When HgAuTeF (P21/m) is calculated with an optimally tuned hybrid with spin-orbit coupling, the calculated E_g is 2.40 eV.

When Hf₅Ge₃ (I4/mcm) is calculated with G0W0@r2SCAN, the G0W0 electron lifetime at 2 eV is 6.0 fs, the inelastic mean free path (IMFP) of 2 eV electrons from G₀W₀ is 2.1 nm, the inelastic mean free path (IMFP) of 5 eV electrons from G₀W₀ is 0.5 nm, the hot-hole lifetime at 2 eV (G0W0) is 5.3 fs and the inelastic mean free path (IMFP) of 2 eV holes from G₀W₀ is 1.03 nm.